r2SCAN+D3(BJ)-ATM predicts that the (11-20) surface of In2Ga2N3As [R3m] (5.3 Å film) has a conduction band minimum below the vacuum level of 4.60 eV.
BEEF-vdW predicts that hexagonal RuCoNi2(11-20) [#187] (7.6 Å thick layer) has a net magnetic moment μ of 0.78 Bohr magnetons per atom.
r2SCAN predicts that tetragonal Nb4N5(100) [#87] (6.8 Å thick layer) has a ⟨dNN⟩ of 2.013 Å, a z_max − z_min of the slab's atomic positions of 6.126 Å and a shortest interatomic distance d_min of 1.931 Å.
HSE06 gives monoclinic Ag8In3 [#12] a computed energy gap of 0.00 eV.
MACE-MPA-0 (machine-learned potential) predicts that MgNiO3 [R-3] has a C44 of 76.63 GPa, a ν (Hill average) of 0.297, a longitudinal acoustic velocity (polycrystalline average) of 7.463 km s⁻¹, a transverse elastic wave velocity in the polycrystal of 4.009 km s⁻¹ and a θD from elastic constants of 626.7 K.
SevenNet-l3i5 (machine-learned potential) predicts that the (010) surface of Sr2PdGe2 [C2/m] (8.8 Å film) has a γ_surf of 0.63 J/m^2.
PET-OMat-S (machine-learned potential) gives monoclinic Ag2HgSiSeTe3(010) [#8] (4.4 Å thick layer) a γ_surf of 0.19 J/m^2.
PBEsol predicts that neutral Cu_Au (site 1 of 5) in tetragonal MnAu12Cu3 [#123] (simulation box of 32 atoms) (remark: doubtful) has a DOS within ~0.4 eV of EF of 0.368 states/eV per atom.
PBEsol+D3(BJ) gives orthorhombic CaCu2SiSe4 [#23] a ΔHf of -0.63 eV/atom.
HSE06 gives neutral V_Cu in orthorhombic CsLiCu2Br4 [#23] (simulation box of 32 atoms) (remark: doubtful) a total spin moment ms of the cell of 1 μ_B.
WC gives monoclinic Au3Sn2Bi(010) [#11] (4.2 Å thick layer) (remark: doubtful) a vacuum work function of 4.24 eV.
HSE06 predicts that rhombohedral BeHgZn2S4(11-20) [#160] (3.8 Å thick layer) has a computed smallest valence-to-conduction band gap at the same k-point of 3.579 eV.
r2SCAN+SOC predicts that tetragonal Ta3Ru2Al(110) [#123] (6.3 Å thick layer) (remark: doubtful: it includes the strain energy of another functional's geometry) has a γ_surf of 2.32 J/m^2.
HSE06 gives tetragonal YCu4Zn2(100) [#139] (12.7 Å thick layer) (remark: doubtful: it includes the strain energy of another functional's geometry) a γ_surf of 1.35 J/m^2.
PBEsol predicts that neutral V_Sb in rhombohedral Sc2SbTe [#166] (28-site supercell, all Δμ = 0 relative to the elemental phases) has a defect formation enthalpy ΔHf of 3.23 eV.
r2SCAN gives neutral O_i in orthorhombic FeBiO4 [#65] (simulation box of 24 atoms) a largest displacement magnitude among host-lattice atoms of 0.721 Å.